Computed values

Formula & Space group & Functional & K$_0$ [GPa] \\
\hline
Cs$_2$SnCl$_4$I$_2$ & I4/mmm & PET-OMAD-S (machine-learned potential) & 10 \\